At the DFT (r2SCAN) level, In1 Zn1 Zr3 (space group P21/m, no. 11) shows a closest Zr–Zn contact distance of 2.80 angstrom and a closest Zn–In contact distance of 2.85 angstrom. At the DFT (r2SCAN) level, Al3 C3 Ti4 Y2 (space group C2/c, no. 15) shows a ρ × λ (worst axis) of 78.5 ×10⁻¹⁶ Ω m².